| compound | system | functional | remark | isotropic component of the ⁹¹Zr hyperfine tensor [MHz] |
|---|---|---|---|---|
| baddeleyite (zirconium(IV) oxide) | chlorine–vacancy complex (Cl_O–V_O), charge 0, spin 1/2, on the O site with 3 Zr at a mean 2.09 Å and the O site with 3 Zr at a mean 2.09 Å, about C1 symmetry, nucleus: Zr with 6 O at 2.03 to 2.32 Å, 4.01 Å from the atom with the most spin | r2SCAN on HSE06 geometries | hardly checked against measurements for such a metal; much of the isotropic part may be the PAW potential's error; the isotropic part is numerically unsure by about 3 MHz; the orbital term is left out, and may be large; the isotropic part lacks core polarization; in a test radical the isotropic part was over 25% off the all-electron value | 14.9 |